First-principles data

* one hydrogen atom introduced into the amorphous Ru₅₀Ta₅₀ structure, not ZPE-corrected, mean across cells: RPBE on rescaled r2SCAN geometries (remark: the same calculation in r2SCAN missed its lab check on diffusion barriers; a learned potential made the glass) lowest site solution energy per atom referenced to gaseous H₂ -0.16 eV
* one oxygen atom introduced into the amorphous TiN structure, single-cell value, strongest binding site, Ti neighbor distances 1.91/1.95/2.31 Å, w/o ZPE: RPBE on rescaled r2SCAN geometries (remark: not checked against measurements; a most stable site has a host atom moved to another place, and a lower one may have been missed; a learned potential made the glass) energy of solution per solute atom at the most favorable site with respect to gas-phase triplet O₂ -4.28 eV
* one oxygen atom introduced into the amorphous Ir₄₅Ta₅₅ structure, in one cell, at the most stable site, with nearby atoms Ta 2.10, Ta 2.12, Ta 2.12, Ta 2.29, Ta 2.34 Å away, without zero-point energy: RPBE on rescaled r2SCAN geometries (remark: not checked against measurements; a learned potential made the glass) energy of solution per solute atom at the most favorable site with respect to gas-phase triplet O₂ -3.26 eV
* an extra O atom in amorphous Ru50Ta50, in one cell, at the most stable site, with nearby atoms Ta 2.07, Ta 2.11, Ta 2.12, Ta 2.27, Ta 2.29 Å away, without zero-point energy: r2SCAN (remark: not checked against measurements; a learned potential made the glass) energy of solution per solute atom at the most favorable site with respect to gas-phase triplet O₂ -3.44 eV
* one carbon atom introduced into the amorphous Ta₂N structure, in one cell, at the most stable site, with nearby atoms Ta 2.24, Ta 2.28, Ta 2.31, Ta 2.37, Ta 2.40, Ta 2.41, Ta 2.54 Å away, without zero-point energy: RPBE on rescaled r2SCAN geometries (remark: not checked against measurements; a learned potential made the glass) solution energy at the most stable site (per atom, from diamond) -0.98 eV
* one fluorine atom introduced into the amorphous Ti₃₅Al₁₅N₅₀ structure, in one cell, at the most stable site, with nearby atoms Al 1.81, Ti 2.05, N 2.52 Å away, without zero-point energy: RPBE on rescaled r2SCAN geometries (remark: not checked against measurements; a most stable site has a host atom moved to another place, and a lower one may have been missed; a learned potential made the glass) lowest site solution energy per atom referenced to gaseous F₂ -4.08 eV
* one chlorine atom introduced into the amorphous WN structure, in one cell, at the most stable site, with nearby atoms W 2.40, W 2.40, N 2.52, N 2.68, W 3.05 Å away, without zero-point energy: PBEsol on rescaled r2SCAN geometries (remark: not checked against measurements; the glass itself settled at a site, which makes this unsure; a most stable site has a host atom moved to another place, and a lower one may have been missed; a learned potential made the glass) lowest site solution energy per atom referenced to gaseous Cl₂ -0.08 eV
* one boron atom introduced into the amorphous Ta₂N structure, not ZPE-corrected, mean across cells: RPBE on rescaled r2SCAN geometries (remark: not checked against measurements; a learned potential made the glass) solution energy at the most stable site (per atom, from α-rhombohedral B) -1.37 eV
* one hydrogen atom introduced into the amorphous Ti₃₇Al₂₇C₃₆ structure, not ZPE-corrected, mean across cells: r2SCAN (remark: not checked against measurements; a learned potential made the glass) lowest site solution energy per atom referenced to gaseous H₂ -0.48 eV
* one oxygen atom introduced into the amorphous TiSi structure, one cell, deepest site, neighbors: Ti (1.92 Å), Ti (1.97 Å), Ti (2.04 Å), Ti (2.05 Å), ZPE excluded: RPBE on rescaled r2SCAN geometries (remark: not checked against measurements; a most stable site has a host atom moved to another place, and a lower one may have been missed; a learned potential made the glass) energy of solution per solute atom at the most favorable site with respect to gas-phase triplet O₂ -3.38 eV
* an extra N atom in amorphous WSi2, in one cell, at the most stable site, with nearby atoms Si 1.87, Si 1.87, Si 1.92, W 2.16, W 2.17 Å away, without zero-point energy: RPBE on rescaled r2SCAN geometries (remark: not checked against measurements; a learned potential made the glass) lowest site solution energy per atom referenced to gaseous N₂ -0.36 eV
* an extra B atom in amorphous MoN, in one cell, at the most stable site, with nearby atoms N 1.46, N 1.50, Mo 2.30, Mo 2.41, Mo 2.48, Mo 2.51, Mo 2.56, Mo 2.61 Å away, without zero-point energy: r2SCAN (remark: not checked against measurements; a learned potential made the glass) solution energy at the most stable site (per atom, from α-rhombohedral B) -1.15 eV